Computed values

With DFT (r2SCAN), we obtain for one I atom captured by the Al monovacancy in Ni3Al (Pm-3m) (I next to 12 Ni, including the vacancy's formation, I taken from I2 gas, removed Al referred to the pure element) (remark: not checked against measurements; run without spin, though r2SCAN would give the crystal moments) a solution energy E_sol excluding zero-point energy of 3.87 eV and a ZPE-corrected solution energy of 3.89 eV.
With LC-ωPBE-D3(BJ)/SMD//B3LYP-D4, we obtain for the aqueous cleavage of the Si-Si bond of Si(SiH3)F2-SiH3 (a cluster model of silicon) by OH⁻ (no further explicit waters, etchant at 1 mol/L, associative path) (remark: this method missed its lab check; in ωB97M-V/SMD it lies below a neighboring minimum, so is no barrier from that side; with so few waters the separated reactants lie too high, so the etchant seems too reactive) a TS3 free energy referenced to the free reactants (H transfer, 25 °C) of -74.9 kJ/mol.
With ωB97M-V/SMD//B3LYP-D4, we obtain for the first intermediate in the aqueous cleavage of the Ge-O bond of Ge(OGeH3)2(OH)-OGeH3 (a cluster model of GeO2) by HF2⁻ (3 further explicit waters, etchant at 1 mol/L, associative path; at this point: adduct) a Ge-O WBO (bond to leaving group) of 0.53, an intrinsic atomic orbital (IAO) charge on the Ge center of 1.72 e, an IAO charge on the leaving O of -0.86 e and a WBI(Ge–F, new bond) of 0.43.
Calculations on a single W adatom on two layers of pseudomorphic Cu on Ir(111) with r2SCAN+rVV10 (remark: functionals disagree on its spin; the added element's arrangement is assumed) yield a nearest-neighbour distance to Cu at the saddle point for the most facile hop of 2.43 Å, a height h at the TS of the most favorable hop, above the top atom of the clean surface of 1.65 Å, a q_Bader at the saddle point of the easiest hop of 0.26 e and a size of the adatom's Hirshfeld spin moment at the activated state of the easiest hop of 3.39 μB.
Calculations on a V_N–2F complex near the HfO2/GaN(0001) interface (1.5 Å into the GaN from interface 1, the Ga face, (0001), of GaN against HfO2) with TASK (remark: one site in one model; shallow levels aren't counted; includes a wider rearrangement of the stack) yield a stable defect charge at E_F − E_V = 0, with E_V that of GaN of 1 e and a stable charge state for the Fermi level at the GaN conduction band minimum of -1 e.
With HSE06 ΔSCF on r2SCAN geometries, we obtain for Y replacing Sn complexed with Y replacing Sn (YSn–YSn) in alpha-SnO (P4/nmm) (charge +2, atom: Y with 5 O at 2.12 to 2.25 Å, part of the defect) (remark: such values missed their lab check, which had only other elements) an Y 3d core-level shift with respect to Y_Sn in the +1 charge state of -0.59 eV.
With PBE0-D3(BJ)//ωB97X-D3(BJ), we obtain for the initial complex of PtCl2(CO)2 with Al(C2H5)3 on the gas-phase ligand-exchange pathway to Pt(C2H5)Cl(CO)2 + Al(C2H5)2Cl (singlet) (remark: not checked against measurements) a H − H(separated reactants) at 298 K of -53.2 kJ/mol.
With DFT (r2SCAN), we obtain for interstitial B at the Σ5 (310)[001] symmetric tilt grain boundary in CsCl-type NiAl (one B atom per 0.52 nm² of boundary, pulled along its normal at 0 K with the lateral lattice held, 112-site bicrystal 5.7 Å across at its narrowest with boundaries 13 Å apart, strain counted from the clean bicrystal's length, tension positive) a σ_nn(ε = 18%) of 23.4 GPa.
Calculations on an O atom (bonded to 1 In and 3 Zn; 2.68 Å from the defect) at an O vacancy (charge +2; the missing O was bonded to 4 Zn; nearest metals Zn at 2.0 Å, Zn at 2.4 Å, Zn at 2.8 Å, Zn at 2.8 Å and Zn at 3.1 Å) in a-InZnO (In:Zn = 1:2) with HSE06 on r2SCAN geometries (remark: such values missed their lab check; a learned potential made the glass; includes a lasting rearrangement of the glass) yield a ¹⁷O QCC (C_Q) of 2.04 MHz.
Calculations on a Zn atom (bonded to 4 O; 3.19 Å from the defect) at an O vacancy holding two H (charge 0; as two H on metals; the missing O was bonded to 1 Ga and 3 Zn; nearest metals Ga at 1.8 Å, Zn at 2.0 Å, Zn at 2.7 Å, Zn at 2.8 Å and Zn at 3.1 Å) in a-GaZnO (Ga:Zn = 1:5) with DFT (r2SCAN) (remark: not checked against measurements; a learned potential made the glass; with the core hole its sign may differ) yield an initial-state Zn 1s core-level shift (CLS) from the mean Zn binding energy in the defect-free film of -0.13 eV and a change in the atom's initial-state Zn 1s binding energy on introducing the defect of 0.02 eV.
Calculations on Be replacing Al complexed with Si replacing Al (BeAl–SiAl) in wurtzite AlN (charge +1, spin 1/2, about Cs symmetry, nucleus: Al with 4 N at 1.87 to 1.90 Å, 1.89 Å from the atom with the most spin, mean of 2 alike) with PBEsol on HSE06 geometries yield an aluminum-27 nuclear quadrupole coupling eQV_zz/h of 4.65 MHz and an integrated spin magnetization in the atom's Voronoi volume of 0.000 electrons.
Calculations on Hf on Ge's site next to a vacancy of O in α-quartz GeO2 (P3121) (charge +1, spin 1/2, about C1 symmetry, nucleus: O with 2 Ge at 1.74 to 1.78 Å, 1.78 Å from the atom with the most spin) with hybrid DFT (HSE06) (remark: this charge is never the stable one) yield a smallest-magnitude principal value of the ¹⁷O hyperfine tensor of -6.58 MHz, a principal component of A(¹⁷O) with the second-largest magnitude of -7.48 MHz, a ¹⁷O HFC principal value A_ii (greatest in magnitude) of -72.8 MHz and a core-polarization contribution to the ¹⁷O isotropic hyperfine coupling constant of 18.2 MHz.
With CCSD(T)//ωB97X-D3(BJ), we obtain for gas-phase AsH2⁺ production via e⁻ + AsH2(NiPr2) → AsH2⁺ + NiPr2 + 2e⁻ (remark: not checked against measurements) a thermochemical onset at 0 K of 11.53 eV.
With LAK on r2SCAN geometries, we obtain for a Ga atom (bonded to 5 O at 1.81 to 2.08 Å) in a-GaZnO (Ga:Zn = 2:1) (defect-free, quenched sample 4) (remark: such values missed their lab check; a learned potential made the glass) a ⁷¹Ga NMR quadrupolar coupling parameter C_Q of -19.7 MHz.
Calculations on an N atom (bonded to 2 C and Si; one of 3 alike) of intact adsorbed SiH(NMe2)3 on bare Co(0001) surface (coverage 1.19 per nm²) with PBEsol ΔSCF on r2SCAN+rVV10 geometries (remark: not checked against measurements; at best metastable, as a reacted form is lower; the hole is probably overscreened in this small cell) yield a ΔBE(N 1s) vs. N bonded to 2 C and Si in SiH(NMe2)3(g) (adsorbate-free surface work function added) of 0.15 eV.
With r2SCAN+rVV10, we obtain for the band of the rock of CH3 bonded to N (mixed with the Hf-N stretch of N bonded to two C and Hf; skeletal bend at N bonded to two C and two Ru; the 4th highest in wavenumber of 4 such; 2 modes per cell) at the reacting site after the step Hf(NMe2)4 → Hf(NMe2)3* + NMe2* on pristine Ru(0001) (1.0 nm² cell) (remark: not checked against measurements; the product may have lower forms) a per-cell infrared absorption intensity for light polarized normal to the surface of 6.4 km/mol.
With PBEsol ΔSCF on r2SCAN+rVV10 geometries, we obtain for an O atom (bonded to C and Si, and to Ta of the surface; O-C 1.44 Å, O-Si 1.70 Å, O-surface Ta 2.23 Å) of intact adsorbed Si(OEt)4 on bare cubic TaN(100), distorted (coverage 0.65 per nm²) (remark: not checked against measurements; the thin slab distorts; the surface is metastable, as it has a lower form; the slab is probably too thin, so it may be 0.4 eV off; the hole is probably overscreened in this small cell) a core-level O 1s binding-energy shift (relative to O bonded to C and Si in gaseous Si(OEt)4, after adding the adsorbate-free surface's work function) of -0.27 eV.
Calculations on an O atom (neighbours Ga at 1.84 Å (which has 5 O), In at 2.16 Å (6 O), In at 2.30 Å (6 O)) in amorphous In-Ga oxide (In:Ga = 1:2) (defect-free, quenched sample 4, 1 eV broadening, energy scale calibrated to ZnO's measured peak) with LAK with a full core hole on r2SCAN geometries (remark: not checked against measurements; a learned potential made the glass) yield a maximum cross-section σ_max of the 1st of 2 O K-edge absorption peaks of 1.06 Mb and an O K-edge absorption cross section at the 2nd of 2 peaks of 0.82 Mb.
Calculations on an O atom (bonded to 3 In and 1 Zn; 2.00 Å from the defect) at an O vacancy (charge +2; the missing O was bonded to 1 In and 3 Zn; nearest metals In at 1.9 Å, Zn at 2.2 Å, Zn at 2.6 Å, Zn at 3.0 Å and Zn at 3.3 Å) in a-InZnO (In:Zn = 1:1) with HSE06 on r2SCAN geometries (remark: such values missed their lab check; a learned potential made the glass; includes a lasting rearrangement of the glass) yield a ¹⁷O QCC (C_Q) of -3.80 MHz.
Calculations on an O atom (bonded to 1 Ga and 3 Zn; 3.01 Å from the defect) at an O vacancy holding one H (charge +1; as H on metal; the missing O was bonded to 4 Zn; nearest metals Zn at 1.8 Å, Zn at 2.1 Å, Zn at 2.7 Å, Zn at 2.8 Å and Ga at 3.5 Å) in amorphous multicomponent oxide with In, Ga and Zn cations in a mole ratio of 1:3:6 with HSE06 on r2SCAN geometries (remark: such values missed their lab check; a learned potential made the glass) yield a ¹⁷O QCC (C_Q) of 4.22 MHz.
Calculations on BH3* → BH2* + H* on Mo(321) precovered with 3.0 (CH3)3CN/nm² (1.67 nm² cell) with RPBE//rev-vdW-DF2 (remark: the layer has a lower arrangement that the search missed; counts from the reactant's rearranged layer; the search may have missed a lower arrangement of the layer; the clean surface's cell may differ in width) yield a difference in gas-referenced transition-state energy between the covered and clean surfaces (covered − clean) of -0.08 eV.
With ωB97M-V//ωB97X-D3(BJ), we obtain for the gas-phase protolysis MoH2Cp2 + (CH3)3CNH2 → MoH((CH3)3CNH)Cp2 + H2 (remark: this method missed its lab check on activation energies) a Δ‡H at 298 K (singlet PES, referenced to separated reactants) of 275.3 kJ/mol.
With r2SCAN+rVV10, we obtain for one Kr atom in LaAlO3 in the amorphous state (at one cell's bottleneck, in a ring of 5 Al and 5 O atoms, centred 1.62 Å from the nearest atom of the undisturbed glass, closest contact Kr to O 2.56 Å) (remark: a learned potential made the glass; bonds of the glass change; a lower path may be missing) a jump distance of 4.6 Å, a largest net atomic displacement in the glass network on barrier crossing of 1.0 Å, an energy barrier for that single jump from its higher-energy side at coarser settings of 1.36 eV and a single-hop migration barrier from the deeper site (coarser settings) of 2.68 eV.
Calculations on Cd replacing In complexed with Sn replacing In (CdIn–SnIn) in zinc-blende InP (F-43m) (charge 0, atom: P with 1 Sn at 2.50 Å, 2 In at 2.57 Å and 1 Cd at 2.58 Å, 2.5 Å from the defect) with PBEsol ΔSCF on r2SCAN geometries (remark: such values missed their lab check, which had only other elements; one k-point can split like atoms by about 0.3 eV) yield an E_B(P 2p) − E_B(P 2p, perfect crystal) of 0.12 eV.
With hybrid DFT (HSE06), we obtain for Ag replacing Hf (AgHf) in 1T-HfS2 (with the pure elements as reservoirs) (remark: a hybrid suits this metal reservoir poorly; not checked against measurements) a defect formation energy at the valence band maximum (q = 0) of 7.72 eV and a defect formation energy at the valence band maximum (q = -1) of 8.06 eV.
With DFT (LDA), we obtain for antipolar orthorhombic (Pbca) HfO2 doped with 6.25 cat.% In, charge-compensated by oxygen vacancies on 1.56% of the O sites (clamped to the polar phase's (111) plane at +2% biaxial strain, in its own lowest orientation, one quasi-random Hf30In2O63 cell) (remark: not checked against measurements) a short lattice constant of the pseudocubic cell of 5.019 Å, an intermediate-length cell edge in the pseudocubic setting of 5.037 Å and a largest pseudocubic lattice parameter of 5.222 Å.
Calculations on S on O's site next to Sn on Si's site in alpha-quartz SiO2 (P3221) (net spin 1 μB at charge +3 and 0 μB at charge +2, in a metastable form at charge +2) with hybrid DFT (HSE06) (remark: it has rearranged away from the named sites; one charge is never the lowest (negative U); an unsure charge correction; such values missed their lab check) yield a luminescence band width at 0 K for capture of an electron by the defect with charge +3 of 0.59 eV.
Calculations on the removal of one surface atom as SiI4(g) on initially bare Si(111), with adatoms and rest atoms (2×2), after adsorbing 5.2 I per nm² (1.53 nm² cell) with RPBE//r2SCAN+rVV10 (remark: not checked against measurements; a rebuilt layer, which a real surface needn't reach; an upper bound) yield a removal energy at the easiest site found, with any ligands taken from the surface of 4.80 eV.
With hybrid DFT (HSE06), we obtain for a Hg substitutional (HgC) in cubic diamond (C) (charge +1, spin 3/2, about Td symmetry) a spin population summed over all C atoms of 2.62 electrons and a spin population summed over all Hg atoms of 0.38 electrons.
With RPBE//rev-vdW-DF2, we obtain for the reaction TiCp2(NH)* → TiCp2* + NH* on N/Ti-terminated TiN(100) (remark: this method puts whole depositions too far uphill) a reaction energy with each species adsorbed separately of 1.71 eV.
Calculations on an O atom (bonded to 3 In and 1 Ga; 3.11 Å from the defect) at an O vacancy holding one H (charge +1; as H on metal; the missing O was bonded to 1 In, 1 Ga and 1 Zn; nearest metals In at 1.7 Å, Zn at 2.1 Å, Ga at 2.4 Å, In at 3.2 Å and In at 3.4 Å) in amorphous multicomponent oxide with In, Ga and Zn cations in a mole ratio of 2:3:1 with HSE06 on r2SCAN geometries (remark: such values missed their lab check; a learned potential made the glass; includes a lasting rearrangement of the glass; the sign means little, as η is near 1) yield a ¹⁷O QCC (C_Q) of -2.53 MHz.
With r2SCAN+rVV10, we obtain for the reaction Ga-O + H2O → Ga-OH + H-O of one molecule with one Ga-O bond in InGaZnO4 in the amorphous state (at one 1.87 Å bond picked as typical, with the attacked Ga bonded to 5 O, and the leaving O to 1 Ga, 2 Zn and 1 In at angles of 103°, 106° and 131° to the bond) (remark: a learned potential made the glass; other bonds change too) a ZPE correction to the energy of the reactant complex (relative to the isolated molecule and pristine glass) of 0.09 eV.